Crystal, Symmetry, Functional, Result
trigonal Rb₃V₅O₁₄, P31m, r2SCAN+rVV10, net magnetic moment μ 0.00 μB/atom
cubic Rb₃SbCl₆, Fm3̄m, r2SCAN+rVV10, average volume per atom 36.0 Å3/atom